DFT results

Task: estimate the r²SCAN result for Fe4Ni15Sn intermetallic (No. 123).
Answer: electrons per atom (filled shells, Sn 5p) 3.1 and band centre from the Fermi level (filled shells, Sn 5p) -4.78 eV

Q: What does r²SCAN give for Ba3Ag2In9 intermetallic (No. 71)?
A: The electrons per atom (filled shells, In 5p) is 2.4 and the band centre from the Fermi level (filled shells, In 5p) is -2.50 eV.

Task: estimate the r2SCAN+rVV10 result for C10H10N4O8U (No. 2).
Answer: electrons per atom (filled shells, U 6d) 1.8, band centre from the valence band top (filled shells, U 6d) -3.51 eV, electrons per atom (filled shells, U 5f) 2.6, band centre from the valence band top (filled shells, U 5f) -1.88 eV, electrons per atom (filled shells, C 2p) 2.5 and band centre from the valence band top (filled shells, C 2p) -5.31 eV

Q: What does r²SCAN give for BaAu11 intermetallic (No. 141)?
A: The electrons per atom (filled shells, Ba 5p) is 6.0, the band centre from the Fermi level (filled shells, Ba 5p) is -13.58 eV, the electrons per atom (filled shells, Au 5d) is 9.8 and the band centre from the Fermi level (filled shells, Au 5d) is -4.20 eV.

Q: What does r2SCAN+rVV10 give for CH4N3Rb (Pnma)?
A: The electrons per atom (filled shells, Rb 4p) is 6.0, the band centre from the valence band top (filled shells, Rb 4p) is -10.32 eV, the electrons per atom (filled shells, C 2p) is 1.8, the band centre from the valence band top (filled shells, C 2p) is -5.84 eV, the electrons per atom (filled shells, N 2p) is 4.2 and the band centre from the valence band top (filled shells, N 2p) is -3.85 eV.

Task: estimate the r2SCAN+rVV10 result for CsAgAsSe3 (No. 12).
Answer: electrons per atom (filled shells, Cs 5p) 6.0, band centre from the valence band top (filled shells, Cs 5p) -7.52 eV, electrons per atom (filled shells, Ag 4d) 9.8, band centre from the valence band top (filled shells, Ag 4d) -3.52 eV, electrons per atom (filled shells, As 4s) 1.5 and band centre from the valence band top (filled shells, As 4s) -12.06 eV

Q: What does r²SCAN give for Sc2N (R-3m)?
A: The electrons per atom (filled shells, Sc 3d) is 1.7, the band centre from the Fermi level (filled shells, Sc 3d) is -2.14 eV, the electrons per atom (filled shells, N 2p) is 4.2 and the band centre from the Fermi level (filled shells, N 2p) is -4.37 eV.

Q: What does r²SCAN give for Ti2IrZn intermetallic (No. 123)?
A: The electrons per atom (filled shells, Ti 3d) is 3.0, the band centre from the Fermi level (filled shells, Ti 3d) is -2.36 eV, the electrons per atom (filled shells, Ir 5d) is 8.0, the band centre from the Fermi level (filled shells, Ir 5d) is -3.76 eV, the electrons per atom (filled shells, Zn 3d) is 9.9 and the band centre from the Fermi level (filled shells, Zn 3d) is -7.72 eV.